{"compound": "ordered Hf0.5Zr0.5O2", "space_group": "Pc", "system": "C on the O site neighboring a vacancy on the O sublattice, polar orthorhombic phase, Hf and Zr in alternate (001) planes, charge +3, spin 1/2, on the O site with 1 Hf and 2 Zr at a mean 2.11 Å and the O site with 2 Hf and 1 Zr at a mean 2.11 Å, about C1 symmetry, nucleus: Zr with 6 O at 2.04 to 2.28 Å and 1 C at 2.27 Å, 2.27 Å from the atom with the most spin", "method": "r2SCAN on HSE06 geometries", "⁹¹Zr quadrupole coupling constant CQ [MHz]": -63.9, "net spin within the atom's Voronoi cell [electrons]": 0.053}
{"compound": "baddeleyite (ZrO2)", "system": "N on the O site neighboring a vacancy on the O sublattice, charge 0, spin 1/2, on the O site with 4 Zr at a mean 2.21 Å and the O site with 3 Zr at a mean 2.09 Å, about C1 symmetry, nucleus: Zr with 5 O at 2.06 to 2.29 Å and 1 N at 2.09 Å, 3.48 Å from the atom with the most spin", "method": "HSE06 hybrid DFT", "remark": "not checked against measurements; the sign means little, as η is near 1", "⁹¹Zr quadrupole coupling constant CQ [MHz]": 44.1, "ηQ": 0.90}